Crystal  Functional  Spin multiplicity of the ground state
gaseous RuCl3  ωB97M-V//PBE0-D3(BJ)  4